When the (101) surface plane of Ba₂CaCu₂ZnO₆ [P4/mmm] (3.7 Å slab) is calculated with HSE12s, the D(E) averaged from about 0.2 eV below to about 0.2 eV above E_F is 0.268 states/eV per atom.

We ran r2SCAN+rVV10 on the (112̄0) surface plane of tricalcium dinitride (Ca₃N₂) [P3̄m1] (11.5 Å slab) and found that its ionization potential is 2.98 eV.

When the (110) surface plane of MgTl₂Cl₄ [C2/m] (10.8 Å slab) is calculated with r2SCAN, the surface energy per unit area is 0.19 J m⁻².

When the neutral arsenic vacancy (7-fold site) in SrCaZn₂As₃ [P1̄] (28-site supercell, all Δμ = 0 relative to the elemental phases) is calculated with HSE06 (remark: doubtful: it includes the strain energy of another functional's geometry), the ΔE_f is 3.19 eV.